1. PtCl3I (#12): HSE06+D3(BJ) computed bandgap energy 1.27 eV
2. MgIn4As4Se (R3m): GW (G₀W₀@r²SCAN) computed bandgap energy 0.52 eV
3. zinc oxide (ZnO): WC computed bandgap energy 0.68 eV; vs lab value: band gap 3.2 eV (bulk)
4. InAl2P2Bi (#156), at the lattice parameters of InAl2P2Sb: HSE06 computed bandgap energy 0.00 eV